Within r2SCAN+rVV10, the band of the Al-O stretch of OH bonded to two Al (one mode per cell) at the reacting site after the step O-H* + MoF6 → O-MoF5* + HF on hydroxylated α-Al2O3(0001), with 15.3 bridging OH per nm² (1.4 nm² cell) (remark: not checked against measurements; the product may have lower forms; less sure, as it couples to atoms that were held) is found to have a per-cell infrared absorption intensity for light polarized normal to the surface of 1.7 km/mol.
Within DFT (PBEsol), the band of the wag of NH2 bonded to Hf (mixed with the Hf-N stretch of NH2 bonded to Hf; one mode per cell) at the reacting site after the step O-HfCl3* + NH3 → O-HfCl2(NH2)* + HCl (earlier: HfCl4 binds at O-H and loses Cl as HCl) on low-cristobalite SiO2(101) (single-silanol coverage: 4.9 nm⁻²) (cell area 1.6 nm²) (remark: not checked against measurements; the product may have lower forms; less sure, as it couples to atoms that were held) is found to have a per-cell infrared absorption intensity for light polarized normal to the surface of 17 km/mol.
Within DFT (PBEsol), the band of the bend of GeH bonded to Ge and two Si (mixed with the bend of GeH bonded to two Ge and Si; 4 modes per cell) on hydrogen-terminated Si0.5Ge0.5(100) (2×1 reconstruction, one hydrogen atom at each end of every dimer) (cell area 1.2 nm²) (remark: not checked against measurements; one random arrangement of the alloy) is found to have a per-cell infrared absorption intensity for light polarized normal to the surface of 0.6 km/mol.
Within DFT (PBEsol), the band of the wag of CH2 bonded to C and three Ru (mixed with the twist of CH2 bonded to C and three Ru; antisymmetric deformation of CH3 bonded to C; one mode per cell) at the reacting site before the step Et* + H* → C2H6 (earlier: C2H6 dissociates at a bond to H) on bare Ru(0001) (1.0 nm² cell) (remark: not checked against measurements) is found to have a per-cell infrared absorption intensity for light polarized normal to the surface of 0.2 km/mol.
The band of the Hf-N stretch of N bonded to two C and Hf (mixed with the rock of CH3 bonded to C; the higher in wavenumber of 2 such; one mode per cell) at the reacting site after the step Ge-H* + Hf(NEtMe)4 → Ge-Hf(NEtMe)3* + HNEtMe on Ge(100)-(2×1)-H phase with all dimers doubly occupied as H–Ge–Ge–H (cell area 1.3 nm²) was studied in rev-vdW-DF2 (remark: not checked against measurements; the product may have lower forms), where its per-cell infrared absorption intensity for light polarized normal to the surface equals 7.8 km/mol.
Within DFT (PBEsol), the band of the wag of BH2 bonded to Ge and Si (mixed with the Ge-B stretch of BH2 bonded to Ge and Si; bend of SiH bonded to B and two Si; the lower in wavenumber of 2 such; one mode per cell) at the reacting site after the step BH3(g) → BH2* + H* (at the two atoms of one dimer (bare Si and bare Ge)) on otherwise H-covered Si(001)-2×1 (2.4 nm² cell) (remark: not checked against measurements; the product may have lower forms) is found to have a per-cell infrared absorption intensity for light polarized normal to the surface of 0.6 km/mol.
Within DFT (PBEsol), the band of the bend of AsH bonded to Al and C (mixed with the skeletal bend at C bonded to As and three C; the lower in wavenumber of 2 such; one mode per cell) at the reacting site after the step AsH2C(CH3)3(g) → AsHC(CH3)3* + H* (at two bonded surface atoms (bare Al and bare As)) on clean AlAs(110) (cell area 1.4 nm²) (remark: not checked against measurements; the product may have lower forms; rough, from few k-points) is found to have an IIR per cell (in-plane, x + y) of 65 km/mol.
The band of the wag of CH2 bonded to two C (one mode per cell) at the reacting site after the step N-H* + Si(nPr)Cl3 → N-Si(nPr)Cl2* + HCl on β-Si3N4(0001) with 6.0 NH2/nm² and 6.0 NH/nm² (cell area 1.5 nm²) was studied in DFT (PBEsol) (remark: not checked against measurements; the product may have lower forms), where its per-cell infrared absorption intensity for light polarized normal to the surface equals 1.2 km/mol.